DFT results

1. substitutional F on the O site in amorphous In-Ga-O (In:Ga = 2:1), O position with first-shell Ga at 1.87, 1.89 Å and In at 2.41, 2.47 Å in the undefected host, E_F at the CB minimum, (1/2)F2 and (1/2)O2 as energy references: r2SCAN (remark: a learned potential made the glass; not checked against measurements; one site in one model; in a larger cell the conduction band may take its electrons) E_f (q = -1) 1.00 eV